DFT results

According to r2SCAN+rVV10, freestanding 1T-ZrSe2 monolayer with one Cl adatom (remark: depends on the cell's size; not checked against measurements) has a binding energy of the free neutral atom to the sheet (positive if bound) of 1.44 eV. At the r2SCAN+rVV10 level, the (100) surface of antipolar orthorhombic (Pbca) Hf0.5Zr0.5O2 (long axis a, with water at a chemical potential of -1.5 eV from a free molecule's energy at 0 K, lowest termination found) (remark: this method missed its lab check) shows a surface energy of 1.72 J/m².